First-principles data

Formula  Symmetry  Case  Functional  Remark  Result
4H-SiC  P63mc  B on C's site next to a vacancy of Si, 4H polytype, charge -3, on the Si site with 4 C at 1.88 to 1.89 Å and the C site with 4 Si at 1.88 to 1.90 Å, atom: Si with 3 C at 1.87 to 1.91 Å and 1 B at 1.95 Å, 1.9 Å from the defect  PBEsol ΔSCF on r2SCAN geometries  such values missed their lab check; the frozen core may make Si's shifts 10 to 20% too large  silicon 2p core-electron binding energy minus its value at the same site in the defect-free lattice -1.64 eV; Si 2p core-level shift with respect to the site-averaged pristine bulk value -1.62 eV
polar o-phase (Pca21) HfO2 (111) film with 5 layers of metal ions and vacuum on both sides  -  bulk P along [001], 1 surface oxygen per face per 45 Å² cell replaced, each by 2 chlorine atoms  PBEsol on r2SCAN+rVV10 geometries  not checked against measurements  total energy of the corresponding bulk phase relative to the bulk m-phase (P21/c) 60.0 meV per cation; vacuum level (VL) offset of the +P face with respect to the −P face -1.87 eV
wurtzite GaN with Be on 16.7% of the cation sites and Sn on 16.7% of the cation sites  -  stress-free, one quasi-random Ga32Be8Sn8N48 cell, lowest unconstrained path found for polarization reversal in 48 formula units  HSE06 on r2SCAN+rVV10 geometries  -  calculated VBM–CBM gap (at the transition state) 2.18 eV
Fe2P-type Pt2Ge  -  at the r2SCAN equilibrium geometry  HSE  -  Sharvin conductance per unit area through the (0001) plane 0.452 ×10¹⁵ S/m²; Sharvin conductance per unit area through the (10-10) plane 0.290 ×10¹⁵ S/m²; Sharvin conductance per unit area through the (11-20) plane 0.299 ×10¹⁵ S/m²; Sharvin conductance per unit area through the (10-11) plane 0.409 ×10¹⁵ S/m²
(011) twin boundary containing interstitial B atoms in TiSi2 (Strukturbericht C54)  -  areal solute density 3.53 atoms/nm², lattice parameters ordered a < b < c  PBEsol + Landauer transport  the same calculation in r2SCAN missed its lab check on pure metals' clean boundaries; may not be converged  increase in resistance-area product over the clean boundary 1.12 fΩ m²; RA product 1.91 fΩ m²; mean electron reflection probability 53.8 %; ballistic Landauer conductance per unit area 0.2823 ×10¹⁵ S/m²
surface reaction Al(CH3)2* + ScCl3* ⟶ Al(CH3)2Cl* + ScCl2* on the Al/Sc-terminated Al3Sc(111) slab  -  -  harmonic transition-state theory on optB88-vdW//rev-vdW-DF2  the same calculation in rev-vdW-DF2 missed its lab check on barriers; the saddle is only one stage's, and another may be higher; DFT didn't follow the whole path  common logarithm of the rate constant of the forward reaction in s⁻¹ per site, at 200 °C and unit coverages 1.2; common logarithm of the rate constant of the forward reaction in s⁻¹ per site, at 300 °C and unit coverages 3.1; common logarithm of the rate constant of the forward reaction in s⁻¹ per site, at 400 °C and unit coverages 4.5; log10 of the reverse rate coefficient in s⁻¹ per surface site at 300 °C, for unit coverages of the reacting species 9.9
NbP  I41md  free-standing 1.17 nm thick (100) film, 7 atomic layers  PBEsol on rescaled r2SCAN geometries  functionals differ widely on its moments  DOS at E_F 0.368 states/(eV atom)
Ir(111) with 1.0×10¹⁴ cm⁻² Br adsorbed on the terrace  -  etch step *IrBr2 + *Br → IrBr3(g) (the Ir is an adatom, and takes Br from the terrace), 1.02 nm^2 surface supercell  rev-vdW-DF2//r2SCAN+rVV10  not checked against measurements; the open-shell product is less sure; the product is barely a minimum  desorption energy of the volatile product 4.66 eV
a 3-atom W cluster on α-cristobalite SiO2(101) with 4.9 Si-CH3 per nm²  -  unreacted with the surface  r2SCAN+rVV10  this method missed its lab check; rests on an intact structure that is metastable against reacting with the surface; the flat form isn't level  energy of the heaped or upright form less the flat-lying form -0.34 eV
zinc blende Ge0.5Si0.5  -  Au dopant on a Ge site  r²SCAN  this charge state isn't settled  nearest-neighbor Au-Si distance (charge state +1) 2.37 Å; off-centre displacement of the Au atom at charge +1 0.15 Å
a-Ga2O3  -  Ga atom (bonded to 4 O; 3.76 Å from the defect) at an O vacancy holding one H (charge +1; as H on metal; the missing O was bonded to 3 Ga; nearest metals Ga at 1.7 Å, Ga at 1.8 Å, Ga at 2.4 Å, Ga at 3.0 Å and Ga at 3.1 Å)  r²SCAN  not checked against measurements; a learned potential made the glass; includes a lasting rearrangement of the glass; without the cell's charged background, about 0.2 eV higher per unit of positive charge; with the core hole its sign may differ  initial-state Ga 1s binding energy relative to the average for gallium in the defect-free film 0.13 eV; initial-state ΔBE(Ga 1s) vs. the same atom without the defect 0.09 eV
anion-doped polar o-Hf0.5Zr0.5O2 with 6.25% of the anion sites occupied by N and 3.12% of the O sites vacant as charge compensation  -  fully relaxed at zero stress, one Hf16Zr16O58N4 special quasirandom structure, uniform switching path that exchanges the polar and spacer layers  r2SCAN+rVV10  -  mean anion shift relative to the cation sublattice 0.485 Å; average dynamical charge per anion along the switching path -2.02 e
Mo(CO)(NO)* fragmentation step giving Mo(CO)* + NO* on an Mo(321) slab  -  -  harmonic transition-state theory on RPBE//rev-vdW-DF2  -  log10(k_f/s⁻¹) at 200 °C 5.5; log10(k_f/s⁻¹) at 300 °C 6.9; log10(k_f/s⁻¹) at 400 °C 7.8; log10 of the reverse rate coefficient in s⁻¹ per surface site at 300 °C, for unit coverages of the reacting species 11.4
one Sc atom on a free-standing pristine WS2 monolayer with the trigonal prismatic 1H structure  -  adsorption configuration, supercell of 81 atoms excluding the adatom  r2SCAN+rVV10  -  highest occupied molecular orbital (HOMO) energy with respect to the vacuum on the atom's side of the sheet -3.80 eV; LUMO energy relative to the vacuum level on the atom's side -3.60 eV
gaseous MoCl4  -  -  ωB97M-V//PBE0-D3(BJ)  -  E_BS(M_S = 0) − E(S = 1) 30.9 kJ mol⁻¹
C at the coincidence interface of Ru(0001) with N-terminated wurtzite AlN(000-1)  -  one solute atom per 0.76 nm², matched at 4:3 surface cells, rotated by 30°, AlN strained by 0.5% and 0.5%  r²SCAN  not checked against measurements; an idealized interface, with no sites tried inside the AlN  energy to move a solute from an interstitial site in bulk Ru to the Ru fracture surface (negative if bound) -1.73 eV
single gas-phase pair of neutral Ru and Ag atoms  -  energies in the center-of-mass system, collision at zero impact parameter, lowest state found  scalar-relativistic LDA  not checked against measurements  internuclear separation at closest approach for E = 1000 eV 0.695 Å; internuclear separation at closest approach for E = 3000 eV 0.4974 Å
In3AlAs4  P-43m  Na on In's site, an ordered alloy  HSE  spin-orbit coupling matters here, and is left out; may be too deep; a charge may not be stable  (0/-) acceptor level above the valence band 0.41 eV; (0/-) acceptor level below the conduction band 0.63 eV; (-/2-) double acceptor level above the valence band 0.47 eV; (-/2-) double acceptor level below the conduction band 0.56 eV
Y substituting for Zr at the 180° domain wall on (100) in ferroelectric orthorhombic (Pca2_1) ZrO2  -  tetragonal mode preserved across the wall, polar layers in registry, charge state -1, defect at (0, 0, 0) in the nonpolar parent cell, one defect per 51 Å² of wall  PBEsol on r2SCAN+rVV10 geometries  not checked against measurements; uncorrected for its images' field, which can attract the wall  absolute domain-to-domain energy difference of the defect 0.004 eV
the aqueous cleavage of the Ge-Ge bond of GeH2F-GeH3 (a cluster model of germanium) by F⁻  -  3 further explicit waters, etchant at 1 mol/L, direct path with no adduct  ωB97M-V/SMD//B3LYP-D4  this method missed its lab check  ΔG of the reactant complex vs. separated reactants (25 °C) 38.4 kJ mol⁻¹; Gibbs energy of the first transition state relative to the separated reactants (Ge-F forms, Ge-O forms and Ge-Ge breaks, 25 °C) 122.7 kJ/mol; intermediate free energy referenced to the free reactants (bond broken, entering group bonded to the centre, 25 °C) 115.0 kJ mol⁻¹; Gibbs free energy of the second transition state (H transfer) relative to the separated reactants at 25 °C 126.6 kJ mol⁻¹; Gibbs free energy change from the separated reactants to the product complex at 25 °C 11.5 kJ mol⁻¹
aluminum nitride  P63mc  wurtzite phase, under uniaxial compressive stress in the [10-10] direction  r²SCAN  -  Al-N bond length (most elongated or least shortened bond) under a compressive strain of 0% 1.899 Å; Al-N bond length (most elongated or least shortened bond) under a compressive strain of 0.8% 1.898 Å; Al-N bond length (most elongated or least shortened bond) under a compressive strain of 2% 1.896 Å; Al-N bond length (most elongated or least shortened bond) under a compressive strain of 4% 1.894 Å; Al-N bond length (most elongated or least shortened bond) under a compressive strain of 6% 1.891 Å; Al-N bond length (most elongated or least shortened bond) under a compressive strain of 8% 1.889 Å
the reaction MoOCl4* + SiI3* → MoOCl3* + SiClI3* on Si-terminated Mo3Si(110)  -  -  harmonic transition-state theory on optB88-vdW//rev-vdW-DF2  the same calculation in rev-vdW-DF2 missed its lab check on barriers  common logarithm of the rate constant of the forward reaction in s⁻¹ per site, at 200 °C and unit coverages 2.2; common logarithm of the rate constant of the forward reaction in s⁻¹ per site, at 300 °C and unit coverages 4.1; common logarithm of the rate constant of the forward reaction in s⁻¹ per site, at 400 °C and unit coverages 5.5; log10 of the reverse rate coefficient in s⁻¹ per surface site at 300 °C, for unit coverages of the reacting species 2.8
aqueous conversion of [HfF2(OH)3(H2O)]⁻ (octahedral, singlet) to [HfF2(OH)3(H2O)2]⁻ (pentagonal bipyramidal, singlet)  -  stoichiometry completed with H₂O(l)  LC-ωPBE-D3(BJ)/SMD//B3LYP-D4 with no outer waters  not checked against measurements  standard-state Gibbs free energy change (25 °C) 36.5 kJ mol⁻¹
aqueous cleavage of the Si-O bond of Si(CH2Cl)(OH)2-OSiH3 (a cluster model of a low-k film or a silane's monolayer) by water (helped by H3PO4)  -  plus 3 explicit H2O, etchant conc. 1 M, proceeding associatively  r2SCAN-D4/SMD//B3LYP-D4  this method missed its lab check; in ωB97M-V/SMD it lies below a neighboring minimum, so is no barrier from that side  free energy of TS1 (Si–O formation with H transfer) relative to the isolated reactants at 25 °C 69.5 kJ mol⁻¹; Gibbs free energy of TS2 (Si–O bond cleavage with H transfer) relative to the separated reactants at 25 °C 76.6 kJ mol⁻¹